The (100) facet of gallium ruthenium nitride Ga35RuN36 in Cm was studied in r²SCAN, where its surface energy per unit area equals 1.7 J/m². Within r²SCAN, magnesium aluminium oxide spinel in Fd-3m is found to have a DOS effective mass of electrons mde of 0.40 m0, a valence-band DOS effective mass of 16.23 m0, a minimum energy separation to the next conduction band for states near the CBM of 2.79 eV, a lightest principal electron mass of 0.40 m0, a heaviest principal electron mass of 0.40 m0 and a splitting between the spin-up and spin-down conduction band minima of 0.00 eV. The (001) surface of beta-TeO2 in Pbca was studied in r2SCAN+rVV10, where its electron affinity at the semilocal level equals 3.33 eV and its ionization energy (IE) calculated with a semilocal XC functional equals 5.93 eV. Within r2SCAN+rVV10, CdC6O4N10H8 in C2/c is found to have a calculated bandgap energy of 4.6 eV. Within r2SCAN+U, the strontium tin tungsten oxide Sr7SnW16O48 in Cm is found to have a largest atom-resolved magnetic moment of 0.46 Bohr magnetons, a magnetic polarization J of 0.18 T and a ferromagnetic stabilization energy relative to the lowest competing magnetic order of 4 meV per magnetic atom. Within rev-vdW-DF2, the (001) facet of As3Se2 in C2/m is found to have a surface energy per unit area of 0.1 J/m². Within r2SCAN+rVV10, the strontium tin selenide SrSn3Se4 in R3m is found to have a volume of 29 Å³ per atom. Gd12Nb3SbO28 in C2/m was studied in r²SCAN, where its volume equals 14 Å³ per atom.